DFT results

[RPBE on rescaled rev-vdW-DF2 geometries] interstitial B atom beneath the Ru(10-11) surface, 1.5 B atoms/nm², most stable site 2.15 to 4.3 Å deep (remark: the same calculation in rev-vdW-DF2 missed its lab check on pure metals): energy of absorption per B atom from BH3 gas with release of 3/2 H2 gas (negative if exothermic) = -0.07 eV, E − E(B on surface) = 1.91 eV
[rev-vdW-DF2] Si/Ti-terminated C54-TiSi2(131) slab with P in a subsurface interstitial position, axes a < b < c, 1.4 P atoms/nm², most stable site 2.15 to 4.3 Å deep (remark: this method missed its lab check on pure metals; metastable, as a structure with a displaced host atom lies over 1 eV lower): energy of absorption per P atom from PH3 gas with release of 3/2 H2 gas (negative if exothermic) = 2.27 eV, E − E(P on surface) = 4.06 eV
[RPBE on rescaled rev-vdW-DF2 geometries] interstitial oxygen just below the aluminum-terminated (110) surface of Al3Ta, 1.4 O atoms/nm², most stable site 2.15 to 5 Å deep (remark: the same calculation in rev-vdW-DF2 missed its lab check on pure metals): O absorption energy relative to H2O(g) − H2(g) (negative if exothermic) = 1.12 eV, E − E(O on surface) = 2.33 eV
[r2SCAN+rVV10 on rescaled rev-vdW-DF2 geometries] interstitial S atom beneath the Ti(0001) surface, 1.9 S atoms/nm², most stable site 2.15 to 4.3 Å deep (remark: the same calculation in rev-vdW-DF2 missed its lab check on pure metals; magnetic, but relaxed without spin): S absorption energy relative to H2S(g) − H2(g) (negative if exothermic) = -2.49 eV, E − E(S on surface) = 1.24 eV
[RPBE on rescaled rev-vdW-DF2 geometries] subsurface interstitial S under the TiN(100) surface, 1.4 S atoms/nm², most stable site 2.15 to 4.3 Å deep (remark: the same calculation in rev-vdW-DF2 missed its lab check on pure metals; a host atom moved far off its site; metastable, as a structure with a displaced host atom lies over 1 eV lower): S absorption energy relative to H2S(g) − H2(g) (negative if exothermic) = 8.84 eV, E − E(S on surface) = 9.22 eV
[BEEF-vdW on rescaled rev-vdW-DF2 geometries] interstitial S in the subsurface of Al/Ru-terminated RuAl(110), 1.3 S atoms/nm², most stable site 2.15 to 4.3 Å deep (remark: the same calculation in rev-vdW-DF2 missed its lab check on pure metals; metastable, as a structure with a displaced host atom lies lower): S absorption energy relative to H2S(g) − H2(g) (negative if exothermic) = 2.45 eV, E − E(S on surface) = 4.44 eV
[RPBE on rescaled rev-vdW-DF2 geometries] interstitial silicon just below the aluminum-terminated (110) surface of Al3Ti, 1.4 Si atoms/nm², most stable site up to 2.15 Å deep (remark: the same calculation in rev-vdW-DF2 missed its lab check on pure metals; metastable, as a structure with a displaced host atom lies over 1 eV lower): absorption energy (Si taken from solid Si, negative if exothermic) = 1.42 eV
[RPBE on rescaled rev-vdW-DF2 geometries] subsurface interstitial N under the Al-terminated γ-TiAl(110) surface, indices of the four-atom cell, 1.5 N atoms/nm², most stable site 2.15 to 5 Å deep (remark: the same calculation in rev-vdW-DF2 missed its lab check on pure metals): energy of absorption per N atom from NH3 gas with release of 3/2 H2 gas (negative if exothermic) = -0.67 eV, E − E(N on surface) = 0.06 eV